Computed values

monoclinic SrV2O6 (C2/c), (001) slab, film 11.2 angstroms in thickness by r²SCAN → average nearest-neighbor distance 1.774 angstrom, slab thickness between the outermost nuclei 10.66 angstrom, shortest interatomic contact 1.644 angstrom
monoclinic Ga6Al15Si2P19 (Cm), small pair separation by r²SCAN → pair interaction energy (negative = attractive) -0.730 eV
hexagonal Ti4AuGaC2 (P-6m2), Ge at the Ga position, sublattice concentration 1/4 by GGA-PBEsol → DOS within ~0.4 eV of EF 0.559 states/eV per atom
Sr2AgCu3As4 (C222) by HSE → DOS within ~0.4 eV of EF 0.244 states/eV per atom
monoclinic HfPt3Pd4 (C2/m) by HSE12 → DOS within ~0.4 eV of EF 0.455 states/eV per atom
trigonal In4Al2P3As3 (P3m1), neutral In on the P site (site 1 of 3), supercell of 48 atoms by HSE (remark: doubtful) → net spin magnetic moment per cell 0.500 μB, largest local magnetic moment (spin contribution) 0.095 μB
SnSi3Se8 (C2) by BEEF-vdW (remark: doubtful) → electron band mass 0.42 m₀
alpha-Ti3C2Si, Mo at the Si position, sublattice concentration 1/8 by SCAN+rVV10 (remark: doubtful: it includes the strain energy of another functional's geometry) → energy of substitution 2.48 eV
rhombohedral ZrMoN2 (R-3), neutral Zr vacancy (site 2 of 2), supercell of 48 atoms by r²SCAN → mean outward relaxation of the nearest neighbours around the defect 0.056 angstrom, greatest distance moved by any host atom 0.202 angstrom
cubic HfZrZn4 (F-43m), neutral Zn vacancy, pure-element reservoirs, 24-atom supercell by PET-OMAD-S (machine-learned potential) → E_f 1.93 eV
Ca2Cu3AlGe4 (P-4m2), neutral Cu-on-Ge antisite (site 1 of 3), 30-atom cell by HSEsol → DOS within ~0.4 eV of EF 0.219 states/eV per atom
δ-GaSe (P63mc), 2D form, layer number N = 1 by MACE-MPA-0+D3(BJ) (machine-learned potential) → cleaving energy 0.32 J/m2
tialite (Al2TiO5), Hf at the Ti position, sublattice concentration 1/6 by r²SCAN+rVV10 → energy of substitution -0.65 eV
Cu2ZnSnSe4 (I-42m), Rh substituting for Sn, 1 in 4 by PET-OMat-S+D3(BJ) (machine-learned potential) → energy of substitution 1.51 eV
rhombohedral MoGeO2 (R-3m) by GGA-PBEsol → K0 160 GPa
hexagonal Fe2Ga2S5 (P63/mmc) by r²SCAN (remark: not the ground state) → DOS within ~0.4 eV of EF 0.485 states/eV per atom, spin polarization P close to the Fermi level -95.50 %, largest local magnetic moment (spin contribution) 3.547 μB